DFT results

Calculations on a single Ir adatom on Cu(111) under 3% of biaxial compression with transition-state theory on PBEsol with r²SCAN+rVV10's prefactor (remark: not checked against measurements; only a scale, as the barrier is under 3 kT) yield a single-path hopping rate in the most favorable direction at 250 °C of 1.8e+11 s⁻¹ and a single-path hopping rate in the most favorable direction at 400 °C of 3e+11 s⁻¹.